compound	symmetry	system	functional	result
PuNi5	P6/mmm	+1% biaxial strain in the (0001) plane	MACE-MPA-0 (machine-learned potential)	strain energy per atom 2.276 meV/atom; ⟨σ∥⟩ (tension positive) 2.622 GPa
TiIrSi	Pnma, No. 62	[001] axis strained uniaxially by -0.5%	PET-OMAD-S (machine-learned potential)	strain energy per atom 0.315 meV/atom; stress along the uniaxial loading direction (positive for tension) -1.377 GPa